First-principles data

We ran vdW-DF-C09 on Rb2SeI6 [Fm-3m] and found that its G_H is 8.85 GPa, its aggregate Young's modulus Y (VRH) is 23.15 GPa, its C11 is 27.04 GPa, its C12 is 16.70 GPa, its C44 is 12.68 GPa and its ν_VRH is 0.308.
We ran MACE-MPA-0 (machine-learned potential) on TaWMo4RhIr [Pmm2] and found that its G_H is 83.45 GPa, its aggregate Young's modulus Y (VRH) is 228.1 GPa, its ν_VRH is 0.367, its aggregate compressional wave velocity V_P is 5.349 km s⁻¹, its speed of sound (shear waves, polycrystal) is 2.454 km s⁻¹ and its Debye characteristic temperature from elastic data is 329.2 K.
When Ba3Ca3CdAu4 [Cm] is calculated with PET-MAD-S 1.6 (machine-learned potential), the G_H is 13.88 GPa, the aggregate Young's modulus Y (VRH) is 36.70 GPa, the ν_VRH is 0.322, the aggregate compressional wave velocity V_P is 2.763 km s⁻¹, the speed of sound (shear waves, polycrystal) is 1.417 km s⁻¹ and the Debye characteristic temperature from elastic data is 150.0 K.
We ran r2SCAN meta-GGA on CdAl2O4 [P-42m] and found that its G_H is 39.77 GPa, its aggregate Young's modulus Y (VRH) is 107.0 GPa, its C11 is 145.5 GPa, its C12 is 116.0 GPa and its C13 is 82.80 GPa.
When CaMgPF [P4/nmm] is calculated with r²SCAN+rVV10, the G_H is 33.22 GPa, the aggregate Young's modulus Y (VRH) is 84.84 GPa, the C11 is 139.7 GPa, the C12 is 21.41 GPa and the C13 is 39.68 GPa.
We ran PET-OMat-S (machine-learned potential) on CrVCo4Al2 [R-3m] and found that its G_H is 105.5 GPa, its aggregate Young's modulus Y (VRH) is 267.8 GPa, its C11 is 343.6 GPa, its C12 is 125.5 GPa, its C13 is 108.4 GPa and its C33 is 367.4 GPa.
When LaGdO3 [P2/c] is calculated with SevenNet-0 (machine-learned potential), the G_H is 36.48 GPa, the aggregate Young's modulus Y (VRH) is 99.10 GPa, the ν_VRH is 0.358, the aggregate compressional wave velocity V_P is 4.735 km s⁻¹, the speed of sound (shear waves, polycrystal) is 2.225 km s⁻¹ and the Debye characteristic temperature from elastic data is 299.0 K.
We ran r2SCAN meta-GGA on YIn3N4 [Pm-3m] (at the lattice parameters of ScIn3N4) and found that its G_H is 131.0 GPa, its aggregate Young's modulus Y (VRH) is 331.0 GPa, its C11 is 404.8 GPa, its C12 is 146.6 GPa and its C44 is 132.4 GPa.
We ran MACE-MPA-0 (machine-learned potential) on RhAgRu6 [P2/m] and found that its G_H is 142.5 GPa, its aggregate Young's modulus Y (VRH) is 362.1 GPa, its ν_VRH is 0.270, its aggregate compressional wave velocity V_P is 6.186 km s⁻¹, its speed of sound (shear waves, polycrystal) is 3.471 km s⁻¹ and its Debye characteristic temperature from elastic data is 473.4 K.
When Zr2Ti2C3 [C2/m] is calculated with PET-OMAD-S (machine-learned potential), the G_H is 126.2 GPa, the aggregate Young's modulus Y (VRH) is 301.9 GPa, the ν_VRH is 0.197, the aggregate compressional wave velocity V_P is 7.671 km s⁻¹, the speed of sound (shear waves, polycrystal) is 4.713 km s⁻¹ and the Debye characteristic temperature from elastic data is 656.5 K.
When Fe3Pt4In [Pmmm] is calculated with PET-OMat-S (machine-learned potential), the G_H is 65.00 GPa, the aggregate Young's modulus Y (VRH) is 167.7 GPa, the ν_VRH is 0.290, the aggregate compressional wave velocity V_P is 3.870 km s⁻¹, the speed of sound (shear waves, polycrystal) is 2.106 km s⁻¹ and the Debye characteristic temperature from elastic data is 283.3 K.
When HfPd7 [Fm-3m] (external pressure of 3 GPa) is calculated with GFN1-xTB (tight binding), the G_H is 38.96 GPa, the aggregate Young's modulus Y (VRH) is 107.1 GPa, the C11 is 175.6 GPa, the C12 is 125.6 GPa, the C44 is 52.46 GPa and the ν_VRH is 0.374.
When Pb4GeSe3Te2 [R-3m] is calculated with PET-OMat-S (machine-learned potential), the G_H is 22.16 GPa, the aggregate Young's modulus Y (VRH) is 56.70 GPa, the C11 is 69.14 GPa, the C12 is 23.53 GPa, the C13 is 34.67 GPa and the C33 is 61.84 GPa.
When Cs2MnI6 [Fm-3m] is calculated with SevenNet-l3i5 (machine-learned potential), the G_H is 2.03 GPa, the aggregate Young's modulus Y (VRH) is 5.36 GPa, the C11 is 7.17 GPa, the C12 is 3.86 GPa, the C44 is 2.33 GPa and the ν_VRH is 0.320.
When LiGe2P3 [Cc] is calculated with PET-MAD-S 1.6 (machine-learned potential), the G_H is 29.85 GPa, the aggregate Young's modulus Y (VRH) is 75.98 GPa, the ν_VRH is 0.273, the aggregate compressional wave velocity V_P is 5.358 km s⁻¹, the speed of sound (shear waves, polycrystal) is 2.994 km s⁻¹ and the Debye characteristic temperature from elastic data is 363.3 K.
When Ca2MgAg4Ga3 [P-4m2] is calculated with PET-MAD-S 1.6 (machine-learned potential), the G_H is 13.41 GPa, the aggregate Young's modulus Y (VRH) is 37.48 GPa, the C11 is 62.15 GPa, the C12 is 56.55 GPa, the C13 is 58.79 GPa and the C33 is 84.61 GPa.